amorphous SiO2 with 4.1 Si-CH3 groups/nm², C atom (in C6H10; bonded to 3 H and C; one of 2 alike) of reacted 3-hexyne (turned into C7H13 (with CH3 from the slab, on Si)), coverage 0.69 per nm² | r2SCAN on r2SCAN+rVV10 geometries (remark: one small patch, and a learned potential made the glass; other products may be lower) | ground-state partial charge on C from Bader analysis 0.00 e | Q_Bader of C (final state, incl. core-hole charge) -1.09 e | adsorbate Bader electron gain in the core-hole state (overstates charge transfer) 0.12 | CLS_max − CLS_min for C 1s over like atoms (initial state) 0.24 eV